Computed values

orthorhombic BaNi2In (Pmma); r²SCAN; real part of the dielectric function at 633 nm: -1.9; ε″(633 nm): 14
rhombohedral Li2PtI6 (R-3); r2SCAN+rVV10; I quadrupolar coupling constant CQ (absolute value): 1289 MHz; frequency of the uppermost I NQR line: 386 MHz
Pd8Au2As (P4/mmm); r²SCAN; nearest-neighbour Pd–As distance: 2.48 angstrom; nearest-neighbour Pd–Au distance: 2.80 angstrom; dNN(Pd–Pd): 2.82 angstrom
orthorhombic Ti4Mn3Pt (Pmmm); r²SCAN; net spin moment: 0.1 μB per atom
hexagonal ZrPdZn (P-62m); r²SCAN; optical reflectivity R at 450 nm: 53 %; optical reflectivity R at 550 nm: 56 %; optical reflectivity R at 633 nm: 59 %; optical reflectivity R at 650 nm: 58 %
hexagonal BaZn3Sb3 (P6_3/m); r2SCAN+rVV10; volume-normalized absorption cross section of a small nanosphere in water (400–700 nm): 7.3 μm²/μm³; volume-normalized absorption cross section of a small nanosphere in water (700–1350 nm): 8.1 μm²/μm³
tetragonal CaIr4In2Ge4 (I-42m), recoil-free γ-ray resonance absorption by iridium-193; r²SCAN; δ(Ir) relative to metallic Ir: -0.33 mm/s
cubic Ca2Pt2O7 (Fd-3m); HSE; calculated energy gap: 0.0 eV
monoclinic C10H24Br2GeP2 (C2/c); r2SCAN+rVV10; calculated lowest direct bandgap: 3.94 eV
cubic ZnSc5S8 (F-43m); r²SCAN; Bader volume averaged over Zn sites: 14.2 Å³; Bader volume averaged over Sc sites: 10.6 Å³; Bader volume averaged over S sites: 28.9 Å³
monoclinic TlRhO2 (P2_1/m); r2SCAN+rVV10; nearest-neighbour Rh–O distance: 2.04 angstrom; nearest-neighbour Tl–O distance: 2.48 angstrom
monoclinic Zn2Ta2VO8 (C2/c); r2SCAN+U; calculated energy gap: 1.5 eV